A freestanding sheet of BiInSTe₂ was studied in HSE06@PBE, where its calculated band gap equals 1.06 eV.
CaRu₂SnO₆ in R32 was studied in GGA-PBE, where its volume equals 11.8 Å³/atom.
AlBNP in P-6m2 was studied in rVV10, where its mean electron effective mass equals 0.23 m_e.
Within HSE06@PBE, BaMg₂Bi₂ in P-3m1 (under uniaxial strain of +2.4% in the [0001] direction, other dimensions fixed) is found to have a calculated smallest direct gap of 1.188 eV.